Calculated properties

Formula & Space group & Functional & Calculated smallest direct gap [eV] \\
\hline
ordered Mg$_{0.25}$Hg$_{0.25}$Zn$_{0.5}$S & R3m & DD-RSH-CAM+SOC & 2.446 \\